MnFe5Al6 (C2/m), j: 1.1, double counting: fixed, bands: r2scan, kelvin: 600 / r2SCAN+DMFT at 600 K with J = 1.1 eV and a fixed double counting, paramagnetic, with an assumed rate for phonons / electrical resistivity ρ of the paramagnetic phase at 600 K from DMFT 70 micro-ohm cm / paramagnetic DMFT Seebeck coefficient at 600 K 6 uV/K
intermetallic Fe5Ni (Cmmm), j: 1.1, double counting: fixed, bands: r2scan, kelvin: 600 / r2SCAN+DMFT at 600 K with J = 1.1 eV and a fixed double counting, paramagnetic, with an assumed rate for phonons / electrical resistivity ρ of the paramagnetic phase at 600 K from DMFT 93 micro-ohm cm / paramagnetic DMFT Seebeck coefficient at 600 K 2 uV/K
full-Heusler MnNi2Sb, j: 1.2, double counting: fixed, bands: r2scan, kelvin: 600 / r2SCAN+DMFT at 600 K with J = 1.2 eV and a fixed double counting, paramagnetic, with an assumed rate for phonons / electrical resistivity ρ of the paramagnetic phase at 600 K from DMFT 88 micro-ohm cm
Bi5Ru2O12 (bismuth ruthenium oxide) (C2/m), j: 0.9, double counting: following, bands: r2scan, kelvin: 600 / r2SCAN+DMFT at 600 K with J = 0.9 eV, paramagnetic, with an assumed rate for phonons / electrical resistivity ρ of the paramagnetic phase at 600 K from DMFT 6858 micro-ohm cm
FeCoB2 (iron cobalt boride) (P2_1/m), j: 0.2, double counting: fixed, bands: r2scan, kelvin: 600 / r2SCAN+DMFT at 600 K with J = 0.2 eV and a fixed double counting, paramagnetic, with an assumed rate for phonons (remark: with mostly assumed scattering) / electrical resistivity ρ of the paramagnetic phase at 600 K from DMFT 97 micro-ohm cm / paramagnetic DMFT Seebeck coefficient at 600 K 5.3 uV/K
HfFeAl (Cmcm), j: 1.2, double counting: fixed, bands: r2scan, kelvin: 600 / r2SCAN+DMFT at 600 K with J = 1.2 eV and a fixed double counting, paramagnetic, with an assumed rate for phonons / electrical resistivity ρ of the paramagnetic phase at 600 K from DMFT 123 micro-ohm cm / paramagnetic DMFT Seebeck coefficient at 600 K -1 uV/K
B20 MnSi (P213) / r2SCAN+DMFT at 600 K with a fixed double counting, paramagnetic, with an assumed rate for phonons / electrical resistivity ρ of the paramagnetic phase at 600 K from DMFT 173 micro-ohm cm
intermetallic MnRuSn (C2/m) / r2SCAN+DMFT at 600 K with a fixed double counting, paramagnetic, with an assumed rate for phonons / electrical resistivity ρ of the paramagnetic phase at 600 K from DMFT 170 micro-ohm cm / paramagnetic DMFT Seebeck coefficient at 600 K -5 uV/K
intermetallic Hf3Co8Cu (R3m), u: 6.9, double counting: fixed, bands: pbesol, kelvin: 600 / PBEsol+DMFT at 600 K with U = 6.9 eV and a fixed double counting, paramagnetic, with an assumed rate for phonons (remark: with mostly assumed scattering) / electrical resistivity ρ of the paramagnetic phase at 600 K from DMFT 99 micro-ohm cm / paramagnetic DMFT Seebeck coefficient at 600 K -21.7 uV/K
intermetallic Fe5Pd4 (I4/mmm), double counting: fixed, bands: pbesol, kelvin: 600 / PBEsol+DMFT at 600 K with a fixed double counting, paramagnetic, with an assumed rate for phonons / electrical resistivity ρ of the paramagnetic phase at 600 K from DMFT 99 micro-ohm cm / paramagnetic DMFT Seebeck coefficient at 600 K -7 uV/K
intermetallic MnFeAl4 (P4/mmm), j: 0.3, double counting: fixed, bands: r2scan, kelvin: 600 / r2SCAN+DMFT at 600 K with J = 0.3 eV and a fixed double counting, paramagnetic, with an assumed rate for phonons (remark: with mostly assumed scattering) / electrical resistivity ρ of the paramagnetic phase at 600 K from DMFT 201 micro-ohm cm
antiperovskite Mn3CuN (Pm-3m) / r2SCAN+DMFT at 600 K with a fixed double counting, paramagnetic, with an assumed rate for phonons / electrical resistivity ρ of the paramagnetic phase at 600 K from DMFT 224 micro-ohm cm / paramagnetic DMFT Seebeck coefficient at 600 K -1 uV/K
D03 AlFe3, j: 0.3, double counting: fixed, bands: r2scan, kelvin: 600 / r2SCAN+DMFT at 600 K with J = 0.3 eV and a fixed double counting, paramagnetic, with an assumed rate for phonons / electrical resistivity ρ of the paramagnetic phase at 600 K from DMFT 158 micro-ohm cm
intermetallic MnCu (P4/mmm) / r2SCAN+DMFT at 600 K with a fixed double counting, paramagnetic, with an assumed rate for phonons / electrical resistivity ρ of the paramagnetic phase at 600 K from DMFT 132 micro-ohm cm / paramagnetic DMFT Seebeck coefficient at 600 K 17 uV/K
Mn3Co4Ga (I4/mmm) / r2SCAN+DMFT at 600 K with a fixed double counting, paramagnetic, with an assumed rate for phonons / electrical resistivity ρ of the paramagnetic phase at 600 K from DMFT 153 micro-ohm cm / paramagnetic DMFT Seebeck coefficient at 600 K 14 uV/K
intermetallic TiMn2Ga5 (I4/mmm) / r2SCAN+DMFT at 600 K with a fixed double counting, paramagnetic, with an assumed rate for phonons / electrical resistivity ρ of the paramagnetic phase at 600 K from DMFT 182 micro-ohm cm / paramagnetic DMFT Seebeck coefficient at 600 K 2 uV/K